Within HSE06 on r2SCAN geometries, an O atom (bonded to 3 In and 1 Ga; 3.33 Å from the defect) at interstitial H (charge +1; as a hydroxyl; nearest metals Ga at 2.5 Å, Ga at 2.5 Å, In at 2.7 Å, In at 2.7 Å and In at 3.0 Å) in amorphous InGaZnO4 cooled from the melt at 3 K/ps (remark: such values missed their lab check; a learned potential made the glass) is found to have a quadrupole coupling C_Q of ¹⁷O of 1.25 MHz.